Calculated properties

formula, method, energy relative to the initial configuration [eV]
"defect in silicon comprising 1 added C, 2 added N and 1 missing Si (geometry 509351)", PBEsol, -2.04